[GGA-PBEsol] (11-20) Ru3Ir2Ni surface (P3m1, trigonal), 8.1 Å film: electronic DOS in a window of about ±0.2 eV centered on the Fermi energy = 1.462 states/eV per atom
[r²SCAN] (110) Sc2FeIn surface (P4/mmm, tetragonal), 6.7 Å film: electronic DOS in a window of about ±0.2 eV centered on the Fermi energy = 0.940 states/eV per atom, spin polarization near EF = -35.35 %, maximum spin magnetic moment on a single atom = 2.866 Bohr magnetons
[DFT-LDA] (001) AuAg surface (Pmma, orthorhombic), 10.0 Å film: electronic DOS in a window of about ±0.2 eV centered on the Fermi energy = 0.297 states/eV per atom
[HSE] (10-10) TaRuCo surface (P63/mmc, hexagonal), 3.6 Å film: electronic DOS in a window of about ±0.2 eV centered on the Fermi energy = 0.604 states/eV per atom
[r²SCAN] TbTlSe2 (R-3m, rhombohedral): electronic DOS in a window of about ±0.2 eV centered on the Fermi energy = 1.223 states/eV per atom, average Fermi velocity = 0.502 10⁵ m/s, spin polarization near EF = -98.91 %, maximum spin magnetic moment on a single atom = 5.798 Bohr magnetons
[GGA-PBEsol] (101) Nb4ZnSi surface (P4/mcc, tetragonal), 5.9 Å film: electronic DOS in a window of about ±0.2 eV centered on the Fermi energy = 0.993 states/eV per atom
[r2SCAN+SOC] Sr4Cu2Al3 (C2/m), (110) surface, 15.5 Å film: electronic DOS in a window of about ±0.2 eV centered on the Fermi energy = 0.658 states/eV per atom
[r²SCAN] BaAuNiSn2, thin film exposing the (100) face, about 9 Å thick (on the ordered crystal's own axes), with Ge for the outermost Sn: electronic DOS in a window of about ±0.2 eV centered on the Fermi energy = 0.663 states/eV per atom
[r²SCAN] MgPtPdGe (F-43m), (110) surface, 8.8 Å film: electronic DOS in a window of about ±0.2 eV centered on the Fermi energy = 0.422 states/eV per atom
[HSEsol] Hf2MoRu (P4/mmm), (110) surface, 6.8 Å film: electronic DOS in a window of about ±0.2 eV centered on the Fermi energy = 0.825 states/eV per atom
[r²SCAN] (11-20) PdSn surface (P63/mmc, hexagonal), 4.1 Å film (remark: doubtful): electronic DOS in a window of about ±0.2 eV centered on the Fermi energy = 0.611 states/eV per atom
[BEEF-vdW] (100) Hf2Nb3TiC6 surface (C2/m, monoclinic), 4.8 Å film: electronic DOS in a window of about ±0.2 eV centered on the Fermi energy = 0.610 states/eV per atom
[r²SCAN] (110) Ta2Ru3 surface (I4/mmm, tetragonal), 6.7 Å film: electronic DOS in a window of about ±0.2 eV centered on the Fermi energy = 1.111 states/eV per atom
[DFT-LDA] MnPdAl2 (P4/mmm): electronic DOS in a window of about ±0.2 eV centered on the Fermi energy = 0.510 states/eV per atom, average Fermi velocity = 3.936 10⁵ m/s, spin polarization near EF = -49.32 %, maximum spin magnetic moment on a single atom = 1.918 Bohr magnetons
[WC] (11-20) Ca2NiCu surface (R3m, rhombohedral), 8.1 Å film: electronic DOS in a window of about ±0.2 eV centered on the Fermi energy = 0.674 states/eV per atom
[r2SCAN+SOC] hexagonal ScRuSi: electronic DOS in a window of about ±0.2 eV centered on the Fermi energy = 0.233 states/eV per atom